Computed values

GGA-PBEsol gives Ti on a Hf site at the (110) twin boundary of monoclinic HfO2 (charge 0, one solute atom per 1.15 nm²) (remark: not checked against measurements) a ΔE_seg for the lowest-energy segregation site, bulk HfO2 substitutional reference (negative = attractive) of -0.36 eV.